DFT results

Q: What does scattering in proportion to the density of states in r2SCAN with spin-orbit coupling give for Bi<sub>2</sub>YLi<sub>3</sub> (space group P-3m1) (temperature: 300, doping: 20)?
A: The S (n-type, 10²⁰ cm⁻³, 300 K, τ ∝ 1/DOS) is 28 uV/K and the S (p = 10²⁰ cm⁻³, T = 300 K, τ⁻¹ ∝ DOS) is 62 uV/K.

Task: estimate the scattering in proportion to the density of states in r2SCAN with spin-orbit coupling result for BiYAg<sub>2</sub>S<sub>4</sub> (space group R-3m) (temperature: 300, doping: 20).
Answer: S (n-type, 10²⁰ cm⁻³, 300 K, τ ∝ 1/DOS) -27 uV/K and S (p = 10²⁰ cm⁻³, T = 300 K, τ⁻¹ ∝ DOS) 255 uV/K

Task: estimate the scattering in proportion to the density of states in r2SCAN with spin-orbit coupling result for CaBaGe (space group P4/nmm) (temperature: 300, doping: 20).
Answer: S (n-type, 10²⁰ cm⁻³, 300 K, τ ∝ 1/DOS) 3 uV/K and S (p = 10²⁰ cm⁻³, T = 300 K, τ⁻¹ ∝ DOS) 37 uV/K

Task: estimate the scattering in proportion to the density of states in r2SCAN with spin-orbit coupling result for rock-salt LaP (temperature: 300, doping: 20).
Answer: S (n-type, 10²⁰ cm⁻³, 300 K, τ ∝ 1/DOS) -30 uV/K and S (p = 10²⁰ cm⁻³, T = 300 K, τ⁻¹ ∝ DOS) 56 uV/K